Calculated properties

SnGe5Si2 (space group No. 160), neutral germanium vacancy (site 4 of 5), 32-atom cell by GFN1-xTB (tight binding) => density of states within about 0.4 eV of the Fermi level 0.260 states/eV per atom
HfNbC2 (space group No. 123), neutral hafnium vacancy, 32-atom cell by r²SCAN => density of states within about 0.4 eV of the Fermi level 0.251 states/eV per atom
(010)-oriented cadmium orthostannate surface (space group No. 55), 15.2 Å film by PBE+D3 => ionization potential 5.85 eV
hexagonal WSi2 (space group P6222), (0001) surface, 11.0 Å film by optB88-vdW => work function 4.55 eV [expt.: WSi2 (I4/mmm): work function 4.62 eV]
ScTlS2 (space group No. 194) by PET-OMat-S (machine-learned potential) => volume 23.5 Å³ per atom
Rb2AgSb (space group Cmcm), Mg substituting for Ag, 25% Mg by GGA-PBEsol (remark: doubtful) => net spin moment of the cell 0.049 μB, largest spin moment on one atom 0.001 μB
ZrSnSSe3 (space group No. 8) by r²SCAN+rVV10 => calculated band gap 0.60 eV
W2MoS3Se3 (space group No. 8) by optB88-vdW => hole mass (harmonic mean over directions) 0.775 m_e
ScAg, (110) surface slab, about 10 Å thick, with Mg for the outermost Sc by GGA-PBEsol => mean distance to the nearest neighbour 2.854 Å, height between the outermost atoms 7.035 Å, distance from a replaced site to the nearest atom of the rest of the film 2.905 Å
Ge4SnSiN8 (space group Pm) by GGA-PBEsol => mean electron effective mass 0.26 electron masses
In2PAs (space group No. 115), neutral indium-on-arsenic antisite defect, 32-atom cell, from the pure elements by SevenNet-0 (machine-learned potential) => formation energy 1.49 eV
(11-20)-oriented CuPt-ordered Ga2PAs surface, 9.7 Å film by GGA-PBEsol => electron affinity 4.39 eV
(100)-oriented monoclinic aluminium niobate surface (space group No. 12), 11.6 Å film by GGA-PBE (remark: doubtful: it includes the strain energy of another functional's geometry) => surface energy 1.33 J/m²
(010)-oriented TiVO4 surface (space group No. 31), 11.1 Å film by HSE06+D3(BJ)-ATM => largest spin moment on one atom 1.012 μB
GeSb2Se4 (space group R-3m), (11-20) surface, 9.7 Å film by GGA-PBEsol => surface energy 0.19 J/m²
Pt2SSe3 (space group No. 10), freestanding sheet, 1 layer by r²SCAN+rVV10 => ionization potential 5.03 eV
Ga2PSb (space group No. 156), neutral gallium vacancy (next to 3 P and 1 Sb), 36-atom cell by GGA-PBEsol => density of states within about 0.4 eV of the Fermi level 0.190 states/eV per atom
nevskite (bismuth monoselenide), substitutional antimony on the bismuth site (site 1 of 3), 1 in 18 by rev-vdW-DF2 => substitution energy 0.01 eV
orthorhombic Ni3Sn2 by GGA-PBE => density of states within about 0.4 eV of the Fermi level 0.584 states/eV per atom
WMoS2Se2 (space group No. 6), freestanding sheet, 3 layers by PET-OMAD-S+D3(BJ) (machine-learned potential) => cleavage energy 0.92 J/m²
BST 50/50 (space group No. 225) by LDA => formation energy -3.58 eV per atom
KLaTi2O6 (space group Amm2), neutral O vacancy (site 3 of 3), 30-atom cell by GGA-PBE (remark: doubtful) => net spin moment of the cell 0.050 μB
L12 Fe3Pt, substitutional lead on the platinum site, 1 in 8 by GGA-PBEsol (remark: doubtful) => substitution energy 1.88 eV
HfZrCN (space group No. 156) by PET-MAD-S 1.6 (machine-learned potential) => elastic constant C44 105.3 GPa
rutile GeO2 (space group P42/mnm), (001) surface, 5.8 Å film by r²SCAN => electron affinity 5.42 eV
(010)-oriented TiIrO4 surface (space group No. 65), 12.9 Å film by SevenNet-l3i5 (machine-learned potential) => surface energy 0.67 J/m²
dicobalt germanide (space group No. 62), substitutional arsenic on the germanium site, 25% As by GGA-PBEsol => density of states within about 0.4 eV of the Fermi level 1.003 states/eV per atom, spin polarisation near the Fermi level -17.40 %, net spin moment of the cell 3.029 μB, largest spin moment on one atom 0.537 μB
(11-20)-oriented magnesium germanium nitride surface (space group No. 160), 8.0 Å film by r²SCAN => ionization potential 5.12 eV
La2AgCuSe4 (space group No. 28) by PBEsol+D3(BJ) => hole mass (harmonic mean over directions) 0.752 m_e
InGa5As6 (space group Cm), (010) surface, 18.6 Å film by HSE06+D3(BJ) (remark: doubtful: the result may owe much to the strain of another method's geometry) => calculated smallest direct gap 1.236 eV
(101)-oriented PdPb2 surface (space group No. 140), 9.1 Å film by GGA-PBE => density of states within about 0.2 eV of the Fermi level 0.590 states/eV per atom
Co2NiFe (space group No. 123) by GGA-PBE => net magnetic moment 1.63 μB per atom